According to r2SCAN meta-GGA, the (01-12) surface of CaNi3 [R-3m] has a work function of 3.49 eV. According to r2SCAN meta-GGA, the (111) face of tetragonal Gd-Co-Ga compound Gd<sub>4</sub>Co<sub>3</sub>Ga<sub>16</sub> [P4/mmm, no. 123] has a work function of 3.72 eV. According to r2SCAN meta-GGA, the (001) face of orthorhombic strontium rhodium germanide SrRhGe<sub>2</sub> [Cmcm, no. 63] has a work function of 3.65 eV. According to r2SCAN meta-GGA, the (001) face of tetragonal NbSiAs [P4/nmm, no. 129] has a work function of 5.16 eV.